Calculated properties

Os solute in Al₂Pt [Fm3̄m, cubic] (rich limits set by the pure elements or spontaneous vacancies, ignoring other compounds) was studied in RPBE on r²SCAN geometries (remark: the same calculation in r2SCAN missed its lab check), where its activation energy for Al-vacancy-mediated diffusion at equilibrium under Pt-rich conditions, referenced to the most stable site equals 2.27 eV and its Al-rich equilibrium activation enthalpy of diffusion via V_Al, with its most stable site as the zero of energy equals 6.74 eV.